Computed values

We ran r2SCAN+rVV10 on BaPt5 (P6/mmm) and found that its rigidity modulus is 73 GPa and its E is 191 GPa.

When chalcopyrite BeGeAs₂ is calculated with the study of doping limits (r2SCAN+rVV10, against HSE06's band edges), the E_C − E_F at the n-type doping limit is 0.134 eV and the lowest Fermi level attainable by p-type doping, referenced to the VBM is -0.47 eV.

We ran r2SCAN+rVV10 on La₄SnTe₃ (I4/mmm) and found that its rigidity modulus is 31 GPa and its E is 78 GPa.

We ran PBEsol on Ti₆Ga₂C (P3̄m1) and found that its E_f is -0.51 eV per atom.